Calculations on H_i near the SiO2/Si-strained Si0.5Ge0.5(001) interface (within amorphous SiO2, 0.9 Å off interface 2, attached to 1 O in charge state q = +1, to 1 Si in charge state q = -1) with HSE06 (remark: one site in one model) yield a total spin moment in charge state +1 of 0.00 Bohr magnetons, a shortest bond distance from the H atom, to a neighbouring O, charge state +1 of 0.972 angstrom and a q_IAO(H), charge state +1 of 0.44 e.
Calculations on an N atom (bonded to 2 C and Ta) of intact adsorbed Ta(NtBu)(NEt2)3 on bare Ru(0001) (coverage 0.63 per nm²) with r2SCAN+rVV10 yield a shortest N–C bond of 1.46 angstrom, a d_max(N–C) of 1.47 angstrom, a bond distance R(N–Ta) of 2.03 angstrom and a height along the surface normal, measured from the adsorbate-free slab's topmost heavy atom of 3.7 angstrom.
With PW6B95-D3(BJ)//ωB97X-D3(BJ), we obtain for the gas-phase protolysis MnCp2 + CH3OH → Mn(CH3O)Cp + CpH (remark: the same calculation in ωB97M-V missed its lab check on transition metals' reaction enthalpies; a ground state's spin is unsure) a heat of reaction ΔH at 298 K of 47.4 kJ mol⁻¹.
Calculations on Ce on Zr's site in HfZrO4 [P-1] (an ordered alloy) with r2SCAN with HSE06 band edges (remark: such peaks were too low in GaN; not checked against measurements) yield a peak photon energy emitted if hole capture by the -1 charge state is radiative of 2.98 eV.
Calculations on a Ga atom (bonded to 5 O at 1.85 to 1.97 Å) in non-crystalline In–Ga–Zn oxide with [In]:[Ga]:[Zn] = 1:4:1 (defect-free, melt-quenched sample 4) with r2SCAN (remark: such values missed their lab check; a learned potential made the glass) yield a ⁷¹Ga C_Q of 13.3 MHz and an asymmetry ηQ of the quadrupole coupling tensor of 0.15.
With rev-vdW-DF2//r2SCAN+rVV10, we obtain for the reaction O-AlMeCl* + H2O → O-AlCl(OH)* + CH4 (co-reactant's ligand exchange; following O-H* + AlMe2Cl → O-AlMeCl* + CH4; the grafted Al is bonded to two O and one OH of the surface) on (001) surface of monoclinic HfO2, hydroxylated with 7.6 bridging OH per nm² (1.06 nm² supercell) (remark: not checked against measurements) an E_ads before reaction (negative = bound) of -0.98 eV, an E(separated products) − E(separated reactants) of -1.50 eV, an E_rxn at the preferred site among those considered (non-interacting reactants to non-interacting products) of -1.89 eV, a reaction energy ΔEr before product desorption, referenced to the separated reactants of -1.71 eV and a ΔE_des (gaseous product) of 0.21 eV.
With PBEsol ΔSCF on HSE06 geometries, we obtain for an O atom (bonded to 1 H at 0.97 Å, 1 Ga at 1.83 Å and 1 In at 2.23 Å; bonded to the added H; 2.0 Å into the amorphous InGaZnO4 from the interface) at an O vacancy with added H (charge +3; 2.4 Å into the amorphous InGaZnO4 from the interface) in a stack of model 2 of the amorphous SiO2/amorphous InGaZnO4 heterostructure (remark: atoms' shifts narrowly missed their lab check; one small model of the interface; includes a wider rearrangement of the stack; an unsure alignment; atoms move off their sites; the passivant doesn't stay bonded at the defect) an O 1s core-level shift relative to the same atom in the defect-free structure of 1.72 eV, a contribution of initial-state effects to the oxygen 1s XPS shift compared with the same atom without the defect of 1.05 eV and a final-state contribution to the O 1s core-level shift relative to the same atom without the defect of 0.67 eV.
Calculations on the band of the C-H stretch of CH3 bonded to N (the 3rd highest in wavenumber of 3 such; 6 modes per cell) at the reacting site after the step O-H* + Hf(NMe2)4 → O-Hf(NMe2)3* + HNMe2 on hydroxylated MgO(111), with 13.1 bridging OH per nm² (0.9 nm² cell) with rev-vdW-DF2 (remark: not checked against measurements; the product may have lower forms) yield a surface-normal component of the infrared intensity per cell of 10 km/mol.